Calculated properties

single V atom on freestanding 1H-WS<sub>2</sub> monolayer with two adjacent S column vacancies (four S atoms missing), where it lands, in a periodic sheet of 77 atoms | HSE06+rVV10 on r2SCAN+rVV10 geometries | highest occupied eigenvalue aligned to the electrostatic vacuum potential on the atom's side: -5.66 eV | E<sub>LUMO</sub> vs. vacuum level on the side with the atom: -4.40 eV
lone strontium atom on a free-standing one-layer 1T-ZrS<sub>2</sub> membrane with one missing S atom in the top face, where it lands from above, in a periodic sheet of 47 atoms | r2SCAN+rVV10 (remark: the spin state depends on the k-mesh) | highest occupied eigenvalue aligned to the electrostatic vacuum potential on the atom's side: -4.24 eV | E<sub>LUMO</sub> vs. vacuum level on the side with the atom: -4.14 eV
lone strontium atom on a free-standing one-layer 1T-PtS<sub>2</sub> membrane with one missing S atom in the top face, where it lands from above, in a periodic sheet of 47 atoms | HSE06+rVV10 on r2SCAN+rVV10 geometries | highest occupied eigenvalue aligned to the electrostatic vacuum potential on the atom's side: -5.26 eV | E<sub>LUMO</sub> vs. vacuum level on the side with the atom: -4.02 eV
one Zn atom on free-standing monolayer 1H-MoSe2 with O in place of one Se of the upper face, where it lands from above, in a periodic sheet of 81 atoms | r2SCAN+rVV10 | highest occupied eigenvalue aligned to the electrostatic vacuum potential on the atom's side: -5.40 eV | E<sub>LUMO</sub> vs. vacuum level on the side with the atom: -4.15 eV